Computed values

Crystal, System, Theory, Remark, Result
substitutional Nb on the Ti site in amorphous TiN, arithmetic mean over sites, RPBE on r2SCAN geometries, not checked against measurements; a learned potential made the glass; sites were chosen for an easy hop of the host's atom, hopping barrier to a neighbouring vacant Ti site 1.95 eV
Mo(110) surface with a 1/2 ML (2×1) oxygen overlayer in threefold sites, "surface Mo atom (bonded to O and 10 Mo, and to O of the adsorbate; 1.1 Å below the adsorbate-free surface's top heavy atom) beside the adsorbed product of the step MeOH → OMe* + H* (MeOH dissociates at a bond to H), surface concentration Γ = 0.89 nm⁻²", r2SCAN+rVV10, the product may have lower forms, interatomic distance between bonded Mo and O atoms 2.05 Å; minimum bond distance r_min(Mo–Mo) 2.61 Å; largest bonded Mo–Mo distance 3.15 Å; r(Mo_surf–O_ads) 2.08 Å